Computed values

| crystal | method | surface energy [J/m²] | clearing potential [eV] | mean surface stress [N/m] | distance to a phase boundary [eV] | segregation energy [eV] |
|---|---|---|---|---|---|---|
| C in +2.3% strained Si(001) in the presence of Bi (Δμ = −0.48 eV) | r2SCAN meta-GGA | 0.931 | -1.05 | -0.583 | 0.38 | -0.105 |